First-principles data

With r²SCAN, we obtain for rhombohedral Nd3Pt4 (R-3) a Drude plasma frequency of 2.70 eV, a root-mean-square Fermi velocity of 3.79 ×10⁵ m/s, a ρλ of 28.0 ×10⁻¹⁶ Ω m², a minimum plasma frequency of 2.36 eV, a max. plasma freq. of 3.28 eV and a product of bulk resistivity and mean free path (ρ0λ) along the optimal axis of 20.5 ×10⁻¹⁶ Ω m².
With r²SCAN, we obtain for monoclinic YbThGe2O7 (C2) a Drude plasma frequency of 0.67 eV, a root-mean-square Fermi velocity of 1.01 ×10⁵ m/s, a ρλ of 237 ×10⁻¹⁶ Ω m², a minimum plasma frequency of 0.64 eV, a max. plasma freq. of 0.71 eV and a product of bulk resistivity and mean free path (ρ0λ) along the optimal axis of 197 ×10⁻¹⁶ Ω m².
Calculations on tetragonal Pd2AgAu3 (P4/mmm) with r²SCAN yield a Drude plasma frequency of 6.62 eV, a root-mean-square Fermi velocity of 8.37 ×10⁵ m/s, a ρλ of 10.3 ×10⁻¹⁶ Ω m², a minimum plasma frequency of 5.97 eV, a max. plasma freq. of 6.93 eV and a product of bulk resistivity and mean free path (ρ0λ) along the optimal axis of 8.86 ×10⁻¹⁶ Ω m².
Calculations on Fe3Ni4Pd (Pmma) with r²SCAN yield a Drude plasma frequency of 5.22 eV, a root-mean-square Fermi velocity of 5.23 ×10⁵ m/s, a ρλ of 13.4 ×10⁻¹⁶ Ω m², a minimum plasma frequency of 5.03 eV, a max. plasma freq. of 5.52 eV and a product of bulk resistivity and mean free path (ρ0λ) along the optimal axis of 11.2 ×10⁻¹⁶ Ω m².
Calculations on MgMn2FeC (P4/mmm) with r²SCAN yield a Drude plasma frequency of 2.16 eV, a root-mean-square Fermi velocity of 2.15 ×10⁵ m/s, a ρλ of 25.0 ×10⁻¹⁶ Ω m², a minimum plasma frequency of 2.10 eV, a max. plasma freq. of 2.19 eV and a product of bulk resistivity and mean free path (ρ0λ) along the optimal axis of 24.7 ×10⁻¹⁶ Ω m².
With r²SCAN, we obtain for tetragonal BaZn2GaGe (I4mm) a Drude plasma frequency of 4.53 eV, a root-mean-square Fermi velocity of 7.10 ×10⁵ m/s, a ρλ of 18.1 ×10⁻¹⁶ Ω m², a minimum plasma frequency of 3.77 eV, a max. plasma freq. of 4.86 eV and a product of bulk resistivity and mean free path (ρ0λ) along the optimal axis of 16.7 ×10⁻¹⁶ Ω m².
With r²SCAN, we obtain for tetragonal Y5Au4Al (P4/mmm) a Drude plasma frequency of 4.19 eV, a root-mean-square Fermi velocity of 5.41 ×10⁵ m/s, a ρλ of 16.1 ×10⁻¹⁶ Ω m², a minimum plasma frequency of 3.33 eV, a max. plasma freq. of 4.56 eV and a product of bulk resistivity and mean free path (ρ0λ) along the optimal axis of 14.2 ×10⁻¹⁶ Ω m².
Calculations on cubic Ba2Au6GaSi (Fm-3m) with r²SCAN yield a Drude plasma frequency of 4.50 eV, a root-mean-square Fermi velocity of 8.76 ×10⁵ m/s and a ρλ of 22.7 ×10⁻¹⁶ Ω m².